Computed values

1. Sr3La(CN2)2F5 (Cm): r2SCAN shifted to the HSE06 gap long-wavelength refractive index 1.75, ion-clamped dielectric constant 3.06, 589 nm refractive index 1.77, optical birefringence (λ → ∞) 0.235, Δn at 589 nm 0.257, Abbe number 43